First-principles data

- clean bixbyite In2O3(111) surface, C atom (bonded to H and 2 C; one of 5 alike) of intact adsorbed aniline, θ = 0.56 nm⁻²: r2SCAN ΔSCF on r2SCAN+rVV10 geometries (remark: not checked against measurements) C 1s binding energy shift referenced to the C bonded to H and 2 C in gas-phase C6H5NH2, average of 5 such atoms 0.43 eV, initial-state part of the C 1s shift (relative to C bonded to H and 2 C in gaseous aniline, a mean over 5 such atoms) 1.68 eV, final-state (screening) part of the C 1s shift (relative to C bonded to H and 2 C in gaseous aniline, a mean over 5 such atoms) -1.25 eV
- sapphire (aluminum(III) oxide), gold-on-aluminum substitution (Au_Al), charge -1, spin 1/2, about C1 symmetry, nucleus: O with 3 Al at 1.80 to 1.94 Å and 1 Au at 2.05 Å, 2.05 Å from the atom with the most spin: PBEsol on HSE06 geometries a_iso(¹⁷O) -38.0 MHz, anisotropic ¹⁷O hyperfine coupling constant b (A∥ = a + 2b) -20.5 MHz, atomic spin population (Voronoi partitioning) 0.119 electrons
- gallium mononitride, complex formed by a zinc-on-gallium substitution and a lithium-on-gallium substitution (Zn_Ga–Li_Ga), charge -1, spin 1, about Cs symmetry, nucleus: N with 2 Ga at 1.92 Å, 1 Zn at 2.00 Å and 1 Li at 2.19 Å, 3.56 Å from the atom with the most spin: r2SCAN on HSE06 geometries ¹⁴N nuclear quadrupole coupling constant 3.88 MHz, atomic spin population (Voronoi partitioning) 0.708 electrons
- RhAl in Pm-3m, Cu migration by the vacancy mechanism, on Al's site, paired with a vacancy of Al: DFT (r2SCAN) (remark: this method missed its lab check) Ea for diffusion at constant cv 2.52 eV
- gas-phase reaction of the precursor Rh(C2H4)2(acac) with the co-reactant PH3, giving RhH(C2H4)2(acac)(PH2) by oxidative addition, acac: acetylacetonate: PBE0-D3(BJ)//ωB97X-D3(BJ) (remark: the same calculation in ωB97M-V missed its lab check on activation energies) activation enthalpy at 298 K relative to the separated reactants on the singlet surface 46.6 kJ mol⁻¹
- gaseous MnMe(CO), name: carbonyl(methyl)manganese: binary-encounter-Bethe (BEB) theory on G0W0 levels//ωB97X-D3(BJ) (remark: not checked against measurements; a structure keeps a stray imaginary mode) total electron impact ionisation cross-section at 50 eV 9.91 Å², total electron impact ionisation cross-section at 70 eV 10.6 Å², total electron impact ionisation cross-section at 100 eV 10.6 Å², total electron impact ionisation cross-section at 200 eV 8.88 Å², total electron impact ionisation cross-section at 500 eV 5.53 Å², total electron impact ionisation cross-section at 1000 eV 3.44 Å²
- rutile titanium(IV) oxide in P42/mnm, nickel-on-titanium substitution (Ni_Ti), spin magnetic moments of 0 and 1 μB in charge states 0 and -1, respectively: hybrid DFT (HSE06) (remark: the same atoms are lower as another defect; the spin is unsure; a lower electronic state was found; depends on the cell's size; from an extrapolated curve; such barriers missed their lab check, and real ones can be far lower) classical barrier to electron trapping by the defect in charge state 0, from configuration-coordinate curves 1.08 eV
- polar orthorhombic hafnium(IV) oxide in Pca21, complex formed by an yttrium-on-hafnium substitution and a tantalum-on-hafnium substitution (Y_Hf–Ta_Hf), charge -1, spin 1/2, about C1 symmetry, nucleus: Hf with 7 O at 2.04 to 2.23 Å, 3.45 Å from the atom with the most spin: hybrid DFT (HSE06) (remark: hardly checked against measurements for such a metal; the electron may be partly the host's own; the isotropic part lacks core polarization) ¹⁷⁷Hf isotropic hyperfine parameter a_iso 15.4 MHz, dipolar ¹⁷⁷Hf hyperfine coupling constant T (A∥ = a_iso + 2T) -0.33 MHz